First-principles data

Task: estimate the DFT (PBEsol) result for L11 PtCu (relaxed using the r2SCAN functional).
Answer: specific Sharvin conductance, (0001) plane 0.513 ×10¹⁵ S/m², specific Sharvin conductance, (10-10) plane 0.998 ×10¹⁵ S/m², specific Sharvin conductance, (11-20) plane 1.03 ×10¹⁵ S/m² and specific Sharvin conductance, (10-11) plane 1.00 ×10¹⁵ S/m²

Task: estimate the RPBE result for LuNi4B (P6/mmm) (remark: not checked against measurements).
Answer: specific Sharvin conductance, (0001) plane 0.627 ×10¹⁵ S/m², specific Sharvin conductance, (10-10) plane 0.347 ×10¹⁵ S/m², specific Sharvin conductance, (11-20) plane 0.350 ×10¹⁵ S/m², specific Sharvin conductance, (10-11) plane 0.483 ×10¹⁵ S/m² and direction-averaged specific Sharvin conductance 0.478 ×10¹⁵ S/m²

Q: What does r²SCAN with spin–orbit coupling give for Zr3Cu4Si2 (P-62m) (relaxed using the r2SCAN functional)?
A: The specific Sharvin conductance, (0001) plane is 0.236 ×10¹⁵ S/m², the specific Sharvin conductance, (10-10) plane is 0.231 ×10¹⁵ S/m², the specific Sharvin conductance, (11-20) plane is 0.227 ×10¹⁵ S/m² and the specific Sharvin conductance, (10-11) plane is 0.247 ×10¹⁵ S/m².

Task: estimate the HSE06 hybrid DFT result for Mo5As4 (I4/m) (relaxed using the r2SCAN functional).
Answer: specific Sharvin conductance, (001) plane 0.594 ×10¹⁵ S/m², specific Sharvin conductance, (100) plane 0.238 ×10¹⁵ S/m², specific Sharvin conductance, (110) plane 0.233 ×10¹⁵ S/m², specific Sharvin conductance, (101) plane 0.574 ×10¹⁵ S/m² and specific Sharvin conductance, (111) plane 0.553 ×10¹⁵ S/m²

Task: estimate the RPBE result for θ-CuGa2 (P4/mmm) (remark: not checked against measurements).
Answer: specific Sharvin conductance, (001) plane 0.683 ×10¹⁵ S/m², specific Sharvin conductance, (100) plane 0.780 ×10¹⁵ S/m², specific Sharvin conductance, (110) plane 0.812 ×10¹⁵ S/m², specific Sharvin conductance, (101) plane 0.774 ×10¹⁵ S/m², specific Sharvin conductance, (111) plane 0.816 ×10¹⁵ S/m² and direction-averaged specific Sharvin conductance 0.777 ×10¹⁵ S/m²

Q: What does HSE06 hybrid DFT give for Hf3Ni2Si3 (Cmcm) (r2SCAN structure, axes a < b < c)?
A: The specific Sharvin conductance, (001) plane is 0.436 ×10¹⁵ S/m², the specific Sharvin conductance, (100) plane is 0.307 ×10¹⁵ S/m², the specific Sharvin conductance, (010) plane is 0.450 ×10¹⁵ S/m², the specific Sharvin conductance, (110) plane is 0.337 ×10¹⁵ S/m², the specific Sharvin conductance, (101) plane is 0.323 ×10¹⁵ S/m² and the specific Sharvin conductance, (011) plane is 0.439 ×10¹⁵ S/m².

Q: What does TASK give for VRh3 (Pm-3m) (remark: not checked against measurements)?
A: The specific Sharvin conductance, (001) plane is 0.884 ×10¹⁵ S/m², the specific Sharvin conductance, (110) plane is 0.824 ×10¹⁵ S/m², the specific Sharvin conductance, (111) plane is 0.842 ×10¹⁵ S/m² and the direction-averaged specific Sharvin conductance is 0.849 ×10¹⁵ S/m².

Task: estimate the LAK result for Heusler ScCu2In (Fm-3m) (remark: not checked against measurements).
Answer: specific Sharvin conductance, (001) plane 0.513 ×10¹⁵ S/m², specific Sharvin conductance, (110) plane 0.527 ×10¹⁵ S/m², specific Sharvin conductance, (111) plane 0.562 ×10¹⁵ S/m² and direction-averaged specific Sharvin conductance 0.537 ×10¹⁵ S/m²